Formula & Symmetry & System & Theory & Result \\
\hline
Mg14InSn & P4/mmm & - & LDA & average DOS within approximately ±0.4 eV of the Fermi level 0.410 states/eV per atom \\
Fe13Co2Ni & P4/mmm & Pd substituting for Co (site 1 of 2), 1 in 4 & MS-PBEl & average DOS within approximately ±0.4 eV of the Fermi level 0.603 states/eV per atom; DOS spin polarization near E_F -31.98 %; total spin moment per cell 76.42 Bohr magnetons; maximum local spin moment 2.784 Bohr magnetons \\
Co3Cu2 & Cm & substitutional Pt impurity at the Cu site (next to 10 Co and 2 Cu), sublattice concentration 1/12 & PBEsol & average DOS within approximately ±0.4 eV of the Fermi level 1.013 states/eV per atom; DOS spin polarization near E_F -61.75 %; total spin moment per cell 28.89 Bohr magnetons; maximum local spin moment 1.665 Bohr magnetons \\
CaRh3Sn2 & P6mm & substitutional Ta impurity at the Ca site, sublattice concentration 1/6 & AM05 & average DOS within approximately ±0.4 eV of the Fermi level 0.503 states/eV per atom \\
Ti9Zn3CN2 & P-3m1 & - & LDA & average DOS within approximately ±0.4 eV of the Fermi level 0.678 states/eV per atom \\
Sc4Rh2CoZn & R-3m & substitutional Ti impurity at the Sc site (next to 1 Co, 4 Rh, 6 Sc and 3 Zn), sublattice concentration 1/16 & HISS & average DOS within approximately ±0.4 eV of the Fermi level 0.343 states/eV per atom \\
YCr2O6 & P-31m & - & PBEsol & average DOS within approximately ±0.4 eV of the Fermi level 0.451 states/eV per atom; DOS spin polarization near E_F 99.88 %; maximum local spin moment 1.401 Bohr magnetons \\
MnFe3Co10 & Pm & - & HSE06 & average DOS within approximately ±0.4 eV of the Fermi level 0.290 states/eV per atom; DOS spin polarization near E_F -27.71 %; maximum local spin moment 3.506 Bohr magnetons \\